First-principles data

Within r²SCAN, In_i point defect near the interface of a-Al2O3 on a-InGa3Zn2O8 (1.0 Å into the amorphous Al2O3 from interface 1, bonded to 4 O at charge +3) (remark: one site in one model; shallow levels aren't counted; includes a wider rearrangement of the stack; the defect moves or rebonds away from this site) is found to have a stable charge state across the a-InGa3Zn2O8 band gap of 3 e.